We ran r2SCAN on HSE06 geometries on the complex formed by S incorporated on the O sublattice and Ge incorporated on the Si sublattice (SO–GeSi) in quartz (SiO2) (P3221) (charge +1, spin 1/2, about C1 symmetry, nucleus: S with 1 Si at 2.18 Å and 1 Ge at 2.25 Å, part of the defect and with the most spin) (remark: the isotropic part lacks core polarization) and found that its isotropic ³³S hyperfine coupling a is 53.9 MHz and its axial ³³S hyperfine coupling b (A∥ = a + 2b) is 77.3 MHz. When S incorporated on the O sublattice (SO) in ZnO (zinc oxide) (charge +1, spin 1/2, about C1 symmetry, nucleus: S with 4 Zn at 2.26 to 2.28 Å, part of the defect and with the most spin) is calculated with r2SCAN on HSE06 geometries (remark: this charge is never the stable one; not fully relaxed; probably depends on the cell's size; sensitive to the k-mesh; the isotropic part lacks core polarization), the isotropic ³³S hyperfine coupling a is 7.37 MHz and the axial ³³S hyperfine coupling b (A∥ = a + 2b) is 10.7 MHz. When the complex formed by an O interstitial defect and S incorporated on the C sublattice (O_i–S_C) in 4H-SiC (4H polytype, charge +1, spin 1/2, on the quasi-cubic site of C, about C1 symmetry, nucleus: S with 4 Si at 2.17 to 2.30 Å, part of the defect, 5.59 Å from the atom with the most spin) is calculated with DD-PBE0 on HSE06 geometries (remark: this charge is never the stable one; the isotropic part lacks core polarization), the isotropic ³³S hyperfine coupling a is 0.61 MHz and the axial ³³S hyperfine coupling b (A∥ = a + 2b) is 0.15 MHz. When S on O's site next to a vacancy of O in beta-Ga2O3 (C2/m) (charge +1, spin 1/2, on the O site with 3 Ga at a mean 1.91 Å and the O site with 3 Ga at a mean 1.91 Å, about C1 symmetry, nucleus: S with 3 Ga at 2.19 to 2.37 Å, part of the defect, 2.78 Å from the atom with the most spin) is calculated with PBEsol on HSE06 geometries (remark: this charge is never the stable one; the isotropic part lacks core polarization), the isotropic ³³S hyperfine coupling a is 58.0 MHz and the axial ³³S hyperfine coupling b (A∥ = a + 2b) is 6.20 MHz. When S on O's site next to W on Hf's site in monoclinic HfO2 (P21/c) (charge +1, spin 1/2, on the O site with 4 Hf at a mean 2.20 Å, about C1 symmetry, nucleus: S with 1 W at 2.27 Å and 3 Hf at 2.44 to 2.50 Å, part of the defect, 2.27 Å from the atom with the most spin) is calculated with DD-PBE0 on HSE06 geometries (remark: the isotropic part lacks core polarization), the isotropic ³³S hyperfine coupling a is -7.39 MHz and the axial ³³S hyperfine coupling b (A∥ = a + 2b) is 2.90 MHz.